Computed values

1. GaMn3Ti2 (P63/mmc, hexagonal), double counting: fixed, bands: r2scan, kelvin: 600: r2SCAN+DMFT at 600 K with a fixed double counting, paramagnetic band gap of the paramagnetic state from DMFT 0.0 eV, largest long-lived local moment of the paramagnet along a single axis from dynamical mean-field theory 0.63 μ_B, largest single-axis instantaneous local moment from dynamical mean-field theory 2.14 μ_B
2. CsMn4AsS3 (Cmcm), double counting: following, kelvin: 600: PBEsol+DMFT at 600 K, paramagnetic band gap of the paramagnetic state from DMFT 2.2 eV, largest long-lived local moment of the paramagnet along a single axis from dynamical mean-field theory 4.70 μ_B, largest single-axis instantaneous local moment from dynamical mean-field theory 4.74 μ_B
3. CoMnNb (Imma, orthorhombic), double counting: fixed, kelvin: 600: PBEsol+DMFT at 600 K with a fixed double counting, paramagnetic band gap of the paramagnetic state from DMFT 0.0 eV, mass renormalisation factor within DMFT 1.70, DMFT-calculated electronic heat capacity coefficient per f.u. 16.1 mJ/(mol K²), largest long-lived local moment of the paramagnet along a single axis from dynamical mean-field theory 0.90 μ_B, largest single-axis instantaneous local moment from dynamical mean-field theory 2.26 μ_B
4. Pd3Ni2 (P4/nmm, tetragonal): PBEsol+DMFT at 600 K with a fixed double counting, paramagnetic band gap of the paramagnetic state from DMFT 0.0 eV, mass renormalisation factor within DMFT 2.00, DMFT-calculated electronic heat capacity coefficient per f.u. 62.4 mJ/(mol K²), largest single-axis instantaneous local moment from dynamical mean-field theory 1.08 μ_B, largest long-lived local moment of the paramagnet along a single axis from dynamical mean-field theory 0.64 μ_B
5. Ni2Fe4Sc2YSi6 (I4/mmm, tetragonal), double counting: fixed, bands: pbesol, kelvin: 600: PBEsol+DMFT at 600 K with a fixed double counting, paramagnetic band gap of the paramagnetic state from DMFT 0.0 eV, mass renormalisation factor within DMFT 2.40, DMFT-calculated electronic heat capacity coefficient per f.u. 107.8 mJ/(mol K²), largest long-lived local moment of the paramagnet along a single axis from dynamical mean-field theory 1.29 μ_B, largest single-axis instantaneous local moment from dynamical mean-field theory 2.07 μ_B
6. PdNi3H (Pm-3m, cubic), double counting: fixed, kelvin: 600: PBEsol+DMFT at 600 K with a fixed double counting, paramagnetic band gap of the paramagnetic state from DMFT 0.0 eV, mass renormalisation factor within DMFT 2.00, DMFT-calculated electronic heat capacity coefficient per f.u. 38.7 mJ/(mol K²), largest long-lived local moment of the paramagnet along a single axis from dynamical mean-field theory 0.30 μ_B, largest single-axis instantaneous local moment from dynamical mean-field theory 1.02 μ_B
7. PtCo7 (Fm-3m, cubic), double counting: fixed, bands: r2scan, kelvin: 600: r2SCAN+DMFT at 600 K with a fixed double counting, paramagnetic band gap of the paramagnetic state from DMFT 0.0 eV, largest long-lived local moment of the paramagnet along a single axis from dynamical mean-field theory 0.69 μ_B, largest single-axis instantaneous local moment from dynamical mean-field theory 1.59 μ_B
8. Mn3VTiZr (R3m, rhombohedral): PBEsol+DMFT at 600 K with a fixed double counting, paramagnetic band gap of the paramagnetic state from DMFT 0.0 eV, mass renormalisation factor within DMFT 2.10, DMFT-calculated electronic heat capacity coefficient per f.u. 50.2 mJ/(mol K²), largest single-axis instantaneous local moment from dynamical mean-field theory 2.40 μ_B, largest long-lived local moment of the paramagnet along a single axis from dynamical mean-field theory 1.10 μ_B
9. La2Ni17 (R-3m), double counting: fixed, bands: r2scan, kelvin: 600: r2SCAN+DMFT at 600 K with a fixed double counting, paramagnetic band gap of the paramagnetic state from DMFT 0.0 eV, largest long-lived local moment of the paramagnet along a single axis from dynamical mean-field theory 0.20 μ_B, largest single-axis instantaneous local moment from dynamical mean-field theory 1.01 μ_B
10. Nb8Ta7CrS8 (P4mm, tetragonal), j: 0.88, double counting: fixed, bands: pbesol, kelvin: 600: PBEsol+DMFT at 600 K with J = 0.88 eV and a fixed double counting, paramagnetic band gap of the paramagnetic state from DMFT 0.0 eV, mass renormalisation factor within DMFT 1.16, DMFT-calculated electronic heat capacity coefficient per f.u. 51.9 mJ/(mol K²), largest long-lived local moment of the paramagnet along a single axis from dynamical mean-field theory 0.74 μ_B, largest single-axis instantaneous local moment from dynamical mean-field theory 2.26 μ_B
11. PdNi4Co4 (I4/mmm, tetragonal), double counting: fixed, bands: r2scan, kelvin: 300: r2SCAN+DMFT at 300 K with a fixed double counting, paramagnetic band gap of the paramagnetic state from DMFT 0.0 eV, largest long-lived local moment of the paramagnet along a single axis from dynamical mean-field theory 0.85 μ_B, largest single-axis instantaneous local moment from dynamical mean-field theory 1.64 μ_B
12. CoFeTa2TiGeC3 (P4mm, tetragonal), double counting: fixed, bands: r2scan, kelvin: 600: r2SCAN+DMFT at 600 K with a fixed double counting, paramagnetic band gap of the paramagnetic state from DMFT 0.0 eV, largest long-lived local moment of the paramagnet along a single axis from dynamical mean-field theory 0.62 μ_B, largest single-axis instantaneous local moment from dynamical mean-field theory 1.81 μ_B
13. Ni3FeGe3As (Pm, monoclinic), double counting: fixed, bands: r2scan, kelvin: 600: r2SCAN+DMFT at 600 K with a fixed double counting, paramagnetic band gap of the paramagnetic state from DMFT 0.0 eV, mass renormalisation factor within DMFT 1.41, DMFT-calculated electronic heat capacity coefficient per f.u. 10.9 mJ/(mol K²), largest long-lived local moment of the paramagnet along a single axis from dynamical mean-field theory 0.48 μ_B, largest single-axis instantaneous local moment from dynamical mean-field theory 1.76 μ_B
14. Ga2V5Ti (R3m, rhombohedral), double counting: fixed, bands: pbesol, kelvin: 600: PBEsol+DMFT at 600 K with a fixed double counting, paramagnetic band gap of the paramagnetic state from DMFT 0.0 eV, mass renormalisation factor within DMFT 1.35, DMFT-calculated electronic heat capacity coefficient per f.u. 19.3 mJ/(mol K²), largest long-lived local moment of the paramagnet along a single axis from dynamical mean-field theory 0.42 μ_B, largest single-axis instantaneous local moment from dynamical mean-field theory 2.02 μ_B
15. V6Ta2Sr7KO24 (R-3m, rhombohedral), double counting: following, bands: r2scan, kelvin: 600: r2SCAN+DMFT at 600 K, paramagnetic band gap of the paramagnetic state from DMFT 0.0 eV, largest long-lived local moment of the paramagnet along a single axis from dynamical mean-field theory 0.62 μ_B, largest single-axis instantaneous local moment from dynamical mean-field theory 1.60 μ_B
16. V2AcLi2O6 (P4/mmm, tetragonal), double counting: following, bands: r2scan, kelvin: 600: r2SCAN+DMFT at 600 K, paramagnetic band gap of the paramagnetic state from DMFT 0.0 eV, largest long-lived local moment of the paramagnet along a single axis from dynamical mean-field theory 0.99 μ_B, largest single-axis instantaneous local moment from dynamical mean-field theory 1.75 μ_B
17. Co5Cu4Se8 (P4/mmm, tetragonal), double counting: fixed, bands: pbesol, kelvin: 600: PBEsol+DMFT at 600 K with a fixed double counting, paramagnetic band gap of the paramagnetic state from DMFT 0.0 eV, mass renormalisation factor within DMFT 1.47, DMFT-calculated electronic heat capacity coefficient per f.u. 55.0 mJ/(mol K²), largest long-lived local moment of the paramagnet along a single axis from dynamical mean-field theory 0.99 μ_B, largest single-axis instantaneous local moment from dynamical mean-field theory 1.70 μ_B
18. Rh2VIn (Fm-3m), double counting: fixed, bands: r2scan, kelvin: 600: r2SCAN+DMFT at 600 K with a fixed double counting, paramagnetic band gap of the paramagnetic state from DMFT 0.0 eV, largest long-lived local moment of the paramagnet along a single axis from dynamical mean-field theory 1.01 μ_B, largest single-axis instantaneous local moment from dynamical mean-field theory 1.97 μ_B
19. V4CuO10 (C2/m, monoclinic), double counting: following, bands: pbesol, kelvin: 600: PBEsol+DMFT at 600 K, paramagnetic band gap of the paramagnetic state from DMFT 0.0 eV, mass renormalisation factor within DMFT 1.55, DMFT-calculated electronic heat capacity coefficient per f.u. 26.3 mJ/(mol K²), largest long-lived local moment of the paramagnet along a single axis from dynamical mean-field theory 0.44 μ_B, largest single-axis instantaneous local moment from dynamical mean-field theory 1.54 μ_B
20. HfFe (Pm-3m), double counting: fixed, bands: r2scan, kelvin: 600: r2SCAN+DMFT at 600 K with a fixed double counting, paramagnetic band gap of the paramagnetic state from DMFT 0.0 eV, mass renormalisation factor within DMFT 1.24, DMFT-calculated electronic heat capacity coefficient per f.u. 1.3 mJ/(mol K²), largest long-lived local moment of the paramagnet along a single axis from dynamical mean-field theory 0.09 μ_B, largest single-axis instantaneous local moment from dynamical mean-field theory 1.55 μ_B
21. FeZrP (P-62m, hexagonal), j: 0.41, double counting: fixed, bands: pbesol, kelvin: 600: PBEsol+DMFT at 600 K with J = 0.41 eV and a fixed double counting, paramagnetic band gap of the paramagnetic state from DMFT 0.0 eV, mass renormalisation factor within DMFT 1.70, DMFT-calculated electronic heat capacity coefficient per f.u. 23.2 mJ/(mol K²), largest long-lived local moment of the paramagnet along a single axis from dynamical mean-field theory 0.61 μ_B, largest single-axis instantaneous local moment from dynamical mean-field theory 1.69 μ_B
22. FeThC (P42/mmc, tetragonal), double counting: fixed, bands: pbesol, kelvin: 600: PBEsol+DMFT at 600 K with a fixed double counting, paramagnetic band gap of the paramagnetic state from DMFT 0.0 eV, mass renormalisation factor within DMFT 2.40, DMFT-calculated electronic heat capacity coefficient per f.u. 18.5 mJ/(mol K²), largest long-lived local moment of the paramagnet along a single axis from dynamical mean-field theory 1.01 μ_B, largest single-axis instantaneous local moment from dynamical mean-field theory 2.01 μ_B
23. D03 Co3Fe: r2SCAN+DMFT at 600 K with a fixed double counting, paramagnetic band gap of the paramagnetic state from DMFT 0.0 eV, largest single-axis instantaneous local moment from dynamical mean-field theory 2.58 μ_B, largest long-lived local moment of the paramagnet along a single axis from dynamical mean-field theory 2.22 μ_B
24. ZnMn3O4 (P-43m), double counting: following, kelvin: 600: r2SCAN+DMFT at 600 K, paramagnetic band gap of the paramagnetic state from DMFT 2.2 eV, largest long-lived local moment of the paramagnet along a single axis from dynamical mean-field theory 4.80 μ_B, largest single-axis instantaneous local moment from dynamical mean-field theory 4.82 μ_B
25. MgVO3 (Imma), double counting: following, bands: r2scan, kelvin: 600: r2SCAN+DMFT at 600 K with no U on the anions, paramagnetic band gap of the paramagnetic state from DMFT 1.2 eV, largest long-lived local moment of the paramagnet along a single axis from dynamical mean-field theory 1.01 μ_B, largest single-axis instantaneous local moment from dynamical mean-field theory 1.65 μ_B
26. AlNb2O6 (P42/mnm), u: 2.0, j: 0.48, double counting: following, bands: r2scan, kelvin: 600: r2SCAN+DMFT at 600 K with U = 2 eV and J = 0.48 eV, paramagnetic band gap of the paramagnetic state from DMFT 0.0 eV, largest single-axis instantaneous local moment from dynamical mean-field theory 1.39 μ_B
27. Ga10MnLa2 (I4/mmm, tetragonal), double counting: fixed, bands: pbesol, kelvin: 600: PBEsol+DMFT at 600 K with a fixed double counting, paramagnetic band gap of the paramagnetic state from DMFT 0.0 eV, largest long-lived local moment of the paramagnet along a single axis from dynamical mean-field theory 2.47 μ_B, largest single-axis instantaneous local moment from dynamical mean-field theory 2.82 μ_B
28. VSi3C4 (P-43m, cubic), u: 8.0, double counting: fixed, bands: r2scan, kelvin: 600: r2SCAN+DMFT at 600 K with U = 8 eV and a fixed double counting, paramagnetic band gap of the paramagnetic state from DMFT 0.0 eV, largest long-lived local moment of the paramagnet along a single axis from dynamical mean-field theory 0.85 μ_B, largest single-axis instantaneous local moment from dynamical mean-field theory 1.83 μ_B
29. CoFeGe4 (P4/nbm, tetragonal), double counting: fixed, kelvin: 600: r2SCAN+DMFT at 600 K with a fixed double counting, paramagnetic band gap of the paramagnetic state from DMFT 0.0 eV, mass renormalisation factor within DMFT 1.47, largest long-lived local moment of the paramagnet along a single axis from dynamical mean-field theory 0.56 μ_B
30. Mg4VO5 (R-3m), double counting: following, kelvin: 600: r2SCAN+DMFT at 600 K, paramagnetic band gap of the paramagnetic state from DMFT 3.4 eV, largest long-lived local moment of the paramagnet along a single axis from dynamical mean-field theory 2.89 μ_B, largest single-axis instantaneous local moment from dynamical mean-field theory 2.96 μ_B
31. FeYSi2 (Cmcm, orthorhombic), double counting: fixed, bands: r2scan, kelvin: 600: r2SCAN+DMFT at 600 K with a fixed double counting, paramagnetic band gap of the paramagnetic state from DMFT 0.0 eV, largest long-lived local moment of the paramagnet along a single axis from dynamical mean-field theory 0.91 μ_B, largest single-axis instantaneous local moment from dynamical mean-field theory 1.91 μ_B
32. A15 Nb3Te: r2SCAN+DMFT at 600 K with a fixed double counting, paramagnetic band gap of the paramagnetic state from DMFT 0.0 eV, mass renormalisation factor within DMFT 1.08, DMFT-calculated electronic heat capacity coefficient per f.u. 5.5 mJ/(mol K²), DMFT local moment μ_loc (instantaneous) 1.72 μ_B, long-lived local magnetic moment (DMFT) 0.10 μ_B; vs measured: band gap 0 eV (A15, a metal, no gap)